Computed values

| crystal | system | functional | remark | (0/-) level relative to the valence band maximum [eV] | (0/-) level's depth below the conduction band minimum [eV] |
|---|---|---|---|---|---|
| burpalite (CaF2Na2O7Si2Zr) | silicon-site aluminum (Al(Si)), 4e (0.35, 0.62, 0.83) | r2SCAN with HSE06 band edges | further charges may be stable | 1.81 | 4.93 |